Calculated properties

According to DFT (r2SCAN), Ag3NiSeF3 [P6_3] has a magnetic moment per atom of 0.25 μB per atom. At the DFT (r2SCAN) level, CaZnSi2P4 [Pc] shows a magnetic moment per atom of 0.00 μB per atom. According to DFT (PBE), K2LiGaAs2 (potassium lithium gallium arsenide) [Ibam] has a magnetic moment per atom of 0.00 μB per atom. At the DFT (r2SCAN) level, K3AcO3 (potassium actinium oxide) [Pm-3m] shows a magnetic moment per atom of 0.00 μB per atom. According to DFT (r2SCAN), ordered Rb0.25Li0.75Br [Pmn2_1] has a magnetic moment per atom of 0.00 μB per atom. According to DFT (r2SCAN), K3CuF5 (potassium copper fluoride) [C2/c] has a magnetic moment per atom of 0.00 μB per atom. According to DFT (r2SCAN), LiOsB (lithium osmium boride) [Fddd] has a magnetic moment per atom of 0.00 μB per atom. According to DFT (r2SCAN), GdOF [Cm] (remark: the magnetic order is undecided) has a magnetic moment per atom of 0.00 μB per atom.